Relaxed structures from a DFT study of Bi on As's site at the perfect screw dislocation in GaAs (F-43m)

They can include metastable forms and reference structures, such as a clean host or a free molecule. Learned potentials proposed many of the starting structures, and made any amorphous part.

The defect in the dipole's cell (As287BiGa288, charge +2), relaxed in r2SCAN:
576
Lattice="21.2493 -19.6576 2.0034 20.655 19.6576 -2.0062 0 0 16.0337" pbc="T T T"
Ga 30.106 10.242 -0.981
As 27.774 9.476 -0.758
Ga 13.838 6.88 -0.674
As 13.844 9.334 -0.744
As 25.454 6.204 -0.566
Ga 16.154 10.175 -0.595
Ga 23.118 10.268 -0.57
As 16.154 12.633 -0.561
Ga 25.429 13.563 -0.598
As 18.506 6.125 -0.504
Ga 20.812 6.972 -0.489
As 20.807 9.425 -0.53
As 23.114 12.722 -0.509
Ga 18.464 13.476 -0.474
Ga 18.531 3.674 -0.359
As 18.441 15.931 -0.327
Ga 20.744 16.786 -0.298
Ga 40.741 0.405 0.023
As 20.67 19.235 -0.034
Ga 5.796 0.48 0.11
As 25.706 -3.651 0.408
Ga 14.123 -2.956 0.382
As 5.692 2.918 0.385
Ga 36.036 3.658 0.414
Ga 28.039 -2.862 0.509
As 33.714 2.815 0.576
Ga 8.007 3.686 0.623
As 11.855 -3.883 0.692
As 8.011 6.152 0.739
Ga 11.813 -6.296 0.768
As 30.401 -6.966 0.854
Ga 31.294 6.96 0.888
As 10.337 9.386 0.992
As 31.291 9.413 0.971
As 9.461 -6.965 1.114
Ga 10.331 6.924 1.069
Ga 32.718 -6.192 1.217
As 28.942 6.258 1.218
Ga 12.67 10.148 1.217
As 32.695 -3.7 1.315
As 12.727 2.779 1.332
Ga 28.856 3.838 1.295
Ga 26.608 10.292 1.287
As 15.017 6.084 1.375
Ga 24.284 7.013 1.45
As 17.323 9.377 1.425
As 24.291 9.464 1.419
As 26.615 12.748 1.359
Ga 14.986 13.443 1.431
Ga 7.044 -2.768 1.524
Ga 15.028 3.628 1.522
As 21.98 6.163 1.525
Ga 17.327 6.921 1.476
Ga 19.633 10.219 1.474
As 19.626 12.673 1.523
Ga 21.935 13.518 1.519
As 4.742 -3.638 1.581
Ga 35.031 -2.931 1.581
As 26.596 2.953 1.586
As 10.715 -0.572 1.659
As 19.701 2.852 1.682
Ga 21.994 3.712 1.666
As 21.904 15.969 1.676
As 34.911 -0.479 1.949
Ga 12.947 0.365 1.919
As 17.497 -0.456 2.026
As 24.339 -0.394 2.014
Ga 2.293 0.439 1.999
Ga 19.783 0.406 1.974
Ga 37.245 0.38 2.021
Ga 26.571 0.529 1.953
As 6.964 -0.335 2.092
As 20.017 -16.803 2.286
Ga 22.321 -15.952 2.304
As 22.199 -3.688 2.3
Ga 17.569 -2.905 2.278
Ga 24.498 -2.842 2.348
As 22.289 -13.499 2.443
As 19.925 -6.982 2.446
As 15.269 -3.754 2.404
As 37.182 2.823 2.376
Ga 4.541 3.727 2.406
Ga 17.65 -12.723 2.484
Ga 24.601 -12.667 2.519
As 17.629 -10.271 2.539
Ga 19.943 -9.437 2.493
Ga 15.281 -6.205 2.537
Ga 22.234 -6.144 2.455
As 15.33 -13.55 2.577
As 24.594 -10.208 2.552
As 26.906 -6.914 2.621
Ga 10.613 -2.916 2.611
Ga 26.907 -9.376 2.688
As 29.248 -3.642 2.66
As 9.178 3.007 2.724
Ga 32.536 3.65 2.721
Ga 12.969 -9.474 2.751
As 12.969 -7.027 2.769
Ga 29.24 -6.133 2.806
As 32.478 6.106 2.821
Ga 30.111 10.252 3.031
Ga 9.081 0.603 3.068
As 11.525 6.098 3.141
As 33.929 -7.057 3.209
Ga 8.289 -6.097 3.183
As 30.148 3.009 3.198
Ga 11.526 3.631 3.233
Ga 13.843 6.902 3.338
Ga 27.762 7.03 3.267
As 13.837 9.362 3.269
As 27.779 9.477 3.263
As 8.316 -3.63 3.359
Ga 31.541 -2.965 3.38
Ga 16.153 10.184 3.411
Ga 23.113 10.261 3.44
As 16.149 12.642 3.446
Ga 25.424 13.554 3.404
As 18.498 6.113 3.505
As 25.451 6.208 3.453
Ga 20.804 6.963 3.521
As 20.803 9.417 3.477
As 23.111 12.713 3.497
Ga 18.46 13.482 3.535
As 36.222 -3.754 3.567
Ga 3.549 -2.832 3.643
As 16.214 2.806 3.586
Ga 25.437 3.766 3.601
Ga 38.529 -2.905 3.694
As 23.155 2.894 3.695
Ga 18.519 3.659 3.652
As 18.434 15.938 3.681
Ga 20.736 16.792 3.712
Ga 29.833 0.748 3.872
As 38.476 -0.453 3.953
As 3.395 -0.394 3.984
As 20.938 -0.426 4.004
As 27.751 -0.393 3.994
Ga 16.26 0.369 3.97
Ga 23.2 0.448 3.982
Ga 40.769 0.407 4
As 20.657 19.241 3.987
As 13.936 -0.487 4.07
Ga 5.662 0.437 4.071
Ga 33.92 0.413 4.087
As 23.487 -16.771 4.284
Ga 18.844 -15.991 4.322
As 18.732 -3.729 4.298
Ga 21.028 -2.875 4.273
Ga 18.76 -6.182 4.444
As 25.674 -3.656 4.423
Ga 14.078 -2.929 4.389
As 5.715 2.904 4.394
Ga 36.015 3.65 4.445
As 18.809 -13.537 4.468
As 25.765 -13.478 4.53
Ga 21.123 -12.697 4.456
As 21.107 -10.241 4.499
Ga 23.421 -9.408 4.54
As 16.451 -7.022 4.528
As 23.405 -6.949 4.485
Ga 27.989 -2.859 4.542
As 31.712 -0.61 4.489
Ga 14.158 -12.755 4.632
Ga 16.461 -9.474 4.561
Ga 25.718 -6.122 4.583
As 33.698 2.81 4.642
Ga 28.078 -12.666 4.704
As 14.146 -10.308 4.705
As 28.077 -10.211 4.714
As 11.745 -3.664 4.677
Ga 8.002 3.825 4.683
Ga 11.76 -6.147 4.769
As 7.99 6.247 4.761
Ga 30.404 -9.446 4.945
As 30.414 -6.986 4.868
Ga 31.289 6.945 4.897
As 10.341 9.399 5.001
As 31.287 9.402 4.975
As 9.451 -6.946 5.13
Ga 10.336 6.94 5.075
Ga 32.767 -6.321 5.199
As 28.957 6.18 5.22
As 32.815 -3.895 5.288
Ga 12.669 10.16 5.25
Ga 26.595 10.298 5.293
As 12.72 2.728 5.371
Ga 28.914 3.732 5.353
As 15.013 6.063 5.38
As 17.321 9.374 5.43
As 24.284 9.461 5.43
As 26.598 12.746 5.37
Ga 14.989 13.436 5.449
Ga 7.063 -2.811 5.498
Ga 15.026 3.6 5.538
As 21.974 6.163 5.536
Ga 17.322 6.915 5.485
Ga 24.277 7.01 5.466
Ga 19.633 10.219 5.481
As 19.63 12.675 5.528
Ga 21.94 13.523 5.524
As 4.748 -3.653 5.581
Ga 35.089 -2.955 5.592
As 26.611 2.922 5.598
Ga 9.045 0.55 5.672
As 19.696 2.851 5.691
Ga 21.989 3.712 5.68
As 21.914 15.977 5.678
As 35.154 -0.502 5.942
As 17.491 -0.464 5.976
As 6.837 -0.392 6.022
As 24.35 -0.397 6.019
Ga 2.294 0.441 6.043
Ga 19.766 0.404 5.957
Ga 37.402 0.385 6.016
Ga 26.608 0.488 5.969
Ga 12.851 0.324 6.134
As 20.017 -16.806 6.29
Ga 22.32 -15.959 6.307
As 22.191 -3.692 6.316
Ga 17.557 -2.91 6.274
As 22.291 -13.505 6.449
As 15.26 -3.763 6.385
Ga 24.486 -2.841 6.37
As 37.207 2.817 6.381
Ga 4.538 3.725 6.388
Ga 17.642 -12.727 6.497
Ga 24.603 -12.67 6.529
Ga 19.939 -9.44 6.504
As 19.922 -6.985 6.459
Ga 15.276 -6.215 6.533
Ga 22.231 -6.148 6.467
As 15.324 -13.558 6.603
As 17.625 -10.274 6.553
As 24.589 -10.216 6.56
As 26.896 -6.945 6.624
As 29.229 -3.69 6.641
Ga 12.962 -9.479 6.726
Ga 26.907 -9.405 6.691
As 12.958 -7.028 6.716
As 9.173 2.861 6.656
Ga 29.218 -6.155 6.805
Ga 10.611 -3.018 6.824
Ga 32.434 3.655 6.777
As 32.463 6.113 6.841
As 31.686 -0.645 7.023
Ga 30.103 10.239 7.036
As 10.698 -0.594 7.084
As 11.509 6.091 7.143
Ga 8.267 -6.105 7.204
Ga 31.576 -3.079 7.196
Ga 11.48 3.63 7.208
Ga 27.758 7.027 7.244
As 27.772 9.471 7.25
As 33.925 -7.044 7.261
As 30.119 2.866 7.293
Ga 13.84 6.875 7.341
As 13.847 9.327 7.269
As 8.273 -3.651 7.399
Ga 16.155 10.173 7.421
Ga 23.114 10.272 7.448
Ga 25.426 13.569 7.417
As 18.503 6.125 7.514
As 25.453 6.192 7.454
Ga 20.808 6.973 7.531
As 20.804 9.426 7.487
As 16.156 12.631 7.457
As 23.111 12.726 7.508
Ga 18.465 13.475 7.543
As 36.232 -3.766 7.598
Ga 3.563 -2.822 7.644
As 16.236 2.812 7.604
Ga 25.457 3.743 7.616
Ga 38.532 -2.91 7.714
As 23.16 2.891 7.702
Ga 18.528 3.674 7.661
As 18.444 15.928 7.691
Ga 20.745 16.786 7.719
Ga 33.852 0.336 7.882
As 38.485 -0.461 8.002
As 3.495 -0.38 7.999
As 20.906 -0.422 8.01
As 27.759 -0.404 7.982
Ga 16.423 0.378 7.976
Ga 23.186 0.444 7.981
Ga 40.762 0.406 8.03
As 20.677 19.234 7.98
As 14.185 -0.508 8.059
Ga 5.798 0.481 8.126
As 23.482 -16.768 8.295
Ga 18.854 -15.984 8.331
As 18.715 -3.724 8.305
Ga 21.011 -2.871 8.28
Ga 29.96 0.564 8.295
As 25.683 -3.671 8.423
Ga 14.122 -2.957 8.4
As 5.692 2.919 8.401
Ga 35.994 3.619 8.437
As 18.815 -13.535 8.475
As 25.767 -13.478 8.541
Ga 21.126 -12.697 8.461
As 21.109 -10.244 8.507
Ga 23.421 -9.41 8.549
As 16.438 -7.015 8.537
As 23.405 -6.955 8.493
Ga 18.749 -6.178 8.452
Ga 27.989 -2.829 8.514
Ga 14.139 -12.739 8.646
Ga 16.45 -9.47 8.571
Ga 25.718 -6.128 8.586
As 33.68 2.741 8.607
Ga 8.008 3.686 8.639
Ga 28.075 -12.645 8.748
As 14.126 -10.281 8.714
As 28.077 -10.195 8.74
As 11.854 -3.884 8.709
Ga 11.812 -6.297 8.785
As 8.011 6.151 8.755
As 30.409 -6.971 8.872
Ga 31.284 6.972 8.906
Ga 30.411 -9.437 8.958
As 10.338 9.383 9.008
As 31.292 9.423 8.989
As 9.459 -6.967 9.129
Ga 10.331 6.922 9.086
Ga 32.728 -6.204 9.215
As 28.94 6.259 9.213
Ga 12.672 10.14 9.229
As 32.738 -3.728 9.3
Ga 28.941 3.838 9.282
Ga 26.604 10.301 9.291
As 12.726 2.779 9.35
As 15.016 6.086 9.394
As 17.321 9.379 9.444
As 24.289 9.467 9.433
As 26.613 12.755 9.37
Ga 14.985 13.439 9.449
Ga 7.043 -2.766 9.541
Ga 15.026 3.629 9.541
As 21.979 6.165 9.541
Ga 17.326 6.923 9.495
Ga 24.284 7.015 9.462
Ga 19.632 10.221 9.493
As 19.624 12.675 9.544
Ga 21.933 13.52 9.538
As 4.74 -3.634 9.597
Ga 35.06 -2.941 9.595
As 26.658 2.91 9.594
As 10.714 -0.571 9.676
As 19.699 2.853 9.702
Ga 21.992 3.712 9.683
As 21.9 15.97 9.696
As 34.973 -0.49 9.899
Ga 12.946 0.365 9.937
Ga 26.605 0.444 9.941
As 17.492 -0.455 10.049
As 24.34 -0.397 10.017
Ga 2.298 0.439 10.016
Ga 19.775 0.408 10.001
Ga 37.283 0.38 10.003
As 6.962 -0.334 10.111
As 20.021 -16.804 10.301
Ga 22.324 -15.951 10.32
As 22.189 -3.695 10.315
Ga 17.567 -2.905 10.299
As 15.268 -3.753 10.422
Ga 24.484 -2.84 10.358
As 37.189 2.818 10.385
Ga 4.542 3.726 10.423
As 22.29 -13.499 10.459
Ga 17.636 -12.739 10.502
Ga 24.601 -12.668 10.536
Ga 19.936 -9.445 10.509
As 19.92 -6.989 10.462
Ga 22.228 -6.15 10.47
As 15.317 -13.578 10.598
As 17.622 -10.283 10.556
As 24.593 -10.209 10.568
As 26.907 -6.919 10.632
Ga 15.281 -6.204 10.555
As 29.264 -3.647 10.632
Ga 10.613 -2.914 10.627
Ga 26.906 -9.377 10.704
As 9.178 3.007 10.742
Ga 32.483 3.665 10.731
Ga 12.969 -9.47 10.769
As 12.97 -7.024 10.786
Ga 29.235 -6.122 10.812
As 32.484 6.122 10.833
Ga 30.03 0.628 10.851
Ga 30.111 10.264 11.043
Ga 9.079 0.603 11.086
As 33.933 -7.07 11.213
Ga 8.289 -6.094 11.198
As 30.135 3.026 11.234
As 11.524 6.099 11.159
Ga 27.756 7.06 11.247
Ga 31.58 -2.967 11.314
Ga 11.525 3.632 11.251
As 13.834 9.366 11.29
As 27.775 9.5 11.265
As 8.316 -3.627 11.375
Ga 13.841 6.906 11.358
Ga 16.15 10.185 11.431
Ga 25.425 13.552 11.42
As 18.498 6.115 11.522
As 25.457 6.206 11.454
Ga 20.805 6.965 11.536
As 20.804 9.418 11.494
Ga 23.114 10.263 11.454
As 16.144 12.643 11.468
As 23.111 12.715 11.514
As 36.225 -3.759 11.592
As 16.213 2.808 11.605
Ga 25.461 3.756 11.561
Ga 18.455 13.484 11.555
Ga 38.53 -2.908 11.712
Ga 3.547 -2.832 11.663
As 23.17 2.898 11.703
Ga 18.518 3.661 11.668
As 18.427 15.94 11.705
Ga 20.731 16.793 11.734
As 27.941 -0.327 11.923
As 38.485 -0.455 11.956
As 3.391 -0.394 12.006
As 20.952 -0.423 12.024
Ga 16.259 0.371 11.992
Ga 33.976 0.375 12.013
Ga 40.775 0.405 12.013
Ga 23.219 0.451 11.984
As 20.645 19.241 12.012
As 31.751 -0.596 12.062
As 13.935 -0.484 12.09
Ga 5.659 0.437 12.091
As 23.489 -16.772 12.3
Ga 18.847 -15.991 12.335
As 18.738 -3.726 12.316
Ga 21.034 -2.872 12.29
As 25.691 -3.647 12.418
Ga 14.079 -2.926 12.407
As 5.714 2.904 12.412
As 18.81 -13.538 12.483
As 25.765 -13.479 12.547
Ga 21.123 -12.696 12.471
As 21.107 -10.24 12.515
As 16.456 -7.018 12.544
As 23.408 -6.945 12.498
Ga 18.764 -6.179 12.46
Ga 27.988 -2.778 12.46
Ga 36.022 3.648 12.453
Ga 14.158 -12.749 12.645
Ga 16.464 -9.47 12.577
Ga 23.421 -9.405 12.555
Ga 25.722 -6.113 12.589
As 33.712 2.787 12.605
Ga 28.078 -12.667 12.72
As 14.151 -10.302 12.721
As 28.075 -10.214 12.73
As 11.746 -3.659 12.694
Ga 8.001 3.826 12.7
Ga 11.761 -6.141 12.785
As 7.989 6.248 12.779
As 30.409 -6.986 12.877
Ga 31.293 6.972 12.894
Ga 30.402 -9.444 12.958
As 10.338 9.403 13.018
As 31.293 9.422 12.989
As 9.452 -6.936 13.146
Ga 10.335 6.943 13.092
Ga 32.771 -6.335 13.2
Ga 28.897 3.837 13.243
As 28.945 6.261 13.209
As 32.811 -3.918 13.262
Ga 12.665 10.17 13.272
Ga 26.598 10.297 13.309
As 12.72 2.729 13.388
As 15.012 6.067 13.399
As 17.322 9.375 13.448
As 24.287 9.46 13.443
As 26.6 12.745 13.388
Ga 7.063 -2.811 13.515
As 21.979 6.164 13.549
Ga 17.322 6.916 13.502
Ga 24.283 7.01 13.467
Ga 19.633 10.22 13.498
As 19.629 12.676 13.546
Ga 14.979 13.44 13.47
Ga 21.941 13.523 13.542
As 4.748 -3.654 13.598
Ga 35.075 -2.957 13.612
As 26.628 2.957 13.586
Ga 15.025 3.604 13.556
Ga 9.044 0.55 13.69
As 19.701 2.853 13.704
Ga 21.994 3.713 13.681
As 21.914 15.977 13.696
Ga 26.68 0.514 13.845
As 35.165 -0.49 13.941
As 17.499 -0.461 13.994
As 6.836 -0.392 14.04
As 24.413 -0.383 14.01
Ga 19.777 0.406 13.973
Ga 37.416 0.381 14.02
Ga 2.286 0.439 14.066
Ga 12.849 0.325 14.152
As 20.019 -16.807 14.304
Ga 22.321 -15.961 14.323
As 22.213 -3.68 14.331
Ga 17.562 -2.907 14.291
As 15.265 -3.758 14.402
Ga 24.517 -2.831 14.369
As 37.216 2.818 14.39
Ga 4.537 3.724 14.406
As 22.29 -13.507 14.465
Ga 17.646 -12.724 14.512
Ga 24.6 -12.674 14.545
Ga 19.944 -9.434 14.521
As 19.931 -6.978 14.476
Ga 15.282 -6.209 14.549
Ga 22.242 -6.138 14.481
As 15.329 -13.557 14.613
As 17.63 -10.27 14.569
As 24.582 -10.222 14.575
As 26.876 -6.962 14.635
As 29.176 -3.727 14.614
Ga 12.968 -9.467 14.738
Ga 26.898 -9.417 14.706
As 12.963 -7.018 14.731
As 9.173 2.863 14.673
Ga 32.526 3.676 14.713
Ga 29.191 -6.182 14.812
Ga 10.612 -3.016 14.841
Bi 31.672 -0.621 14.827
As 32.47 6.131 14.838
As 10.697 -0.593 15.102
Ga 8.268 -6.104 15.221
Ga 31.518 -3.259 15.183
Ga 11.48 3.632 15.225
As 11.508 6.094 15.16
As 33.912 -7.032 15.285
As 30.099 3.145 15.253
Ga 27.761 7.035 15.264
As 8.274 -3.65 15.416
Ga 29.597 0.843 15.426
As 36.214 -3.759 15.623
As 16.238 2.813 15.619
Ga 25.442 3.76 15.588
Ga 38.518 -2.904 15.737
Ga 3.564 -2.825 15.663
As 23.158 2.895 15.71
Ga 33.961 0.442 15.931
As 38.454 -0.456 16.037
As 3.492 -0.382 16.018
As 20.936 -0.417 16.019
Ga 16.424 0.379 15.99
Ga 23.225 0.449 15.978
As 14.186 -0.507 16.074
As 27.698 -0.403 16.053
As 23.479 -16.769 16.314
Ga 18.86 -15.98 16.344
As 18.726 -3.718 16.32
Ga 21.026 -2.866 16.293
As 18.82 -13.53 16.491
Ga 21.13 -12.692 16.478
As 21.113 -10.238 16.524
As 23.412 -6.945 16.511
Ga 18.756 -6.173 16.467
As 25.766 -13.478 16.558
Ga 16.457 -9.462 16.586
Ga 23.426 -9.404 16.566
As 16.444 -7.008 16.553
Ga 25.727 -6.119 16.603
Ga 14.151 -12.725 16.652
As 14.131 -10.269 16.727
Ga 28.074 -12.645 16.766
As 28.075 -10.195 16.757
Ga 30.408 -9.435 16.976
